First-principles data

Ba$_{2}$GaGeAs in Pmmn / r2SCAN+rVV10 / EFG asymmetry parameter η at the Ge site 0.45
La2Au6Ga3 in R-3c, 197Au Mössbauer spectrum / r²SCAN / ΔE$_{Q}$(Au) 1.45 mm/s / main component V$_{zz}$ of the EFG tensor at Au 12.2 ×10²¹ V/m² / EFG asymmetry parameter η at the Au site 0.88